Computed values

formula & symmetry & method & stiffness matrix element C$_{11}$ [GPa] & stiffness matrix element C$_{12}$ [GPa] & stiffness matrix element C$_{13}$ [GPa] & stiffness matrix element C$_{22}$ [GPa] & stiffness matrix element C$_{23}$ [GPa] & stiffness matrix element C$_{33}$ [GPa] \\
\hline
Y$_3$Pd$_4$Ga$_4$ & No. 71 & r2SCAN & 166 & 96.9 & 69.5 & 135 & 88.1 & 162 \\